First-principles data

[DFT-PBEsol] SiO2 (amorphous, surface OH: 4.1 nm⁻²), band of the twist of CH2 bonded to C and N (2 modes per cell) at the reacting site after the step O-H* + O-Hf(NEtMe)3* → (O)2Hf(NEtMe)2* + HNEtMe (earlier: Hf(NEtMe)4 binds at O-H and loses NEtMe as HNEtMe), 1.5 nm² cell (remark: not checked against measurements; one small patch, and a learned potential made the glass; the product may have lower forms; rough, from few k-points): IR intensity per cell summed over both in-plane directions = 10 km/mol
[DFT-PBEsol] otherwise H-passivated Si(001)-(2×1) surface, band of the antisymmetric stretch of H bonded to B and Si (mixed with the symmetric stretch of H bonded to B and Si; one mode per cell) at the reacting site after the step B2H6(g) → BH3* + BH3(g) (at the two atoms of one dimer (bare Si and bare Si)), 2.4 nm² cell (remark: not checked against measurements; the product may have lower forms; rough, from few k-points): IR intensity per cell summed over both in-plane directions = 84 km/mol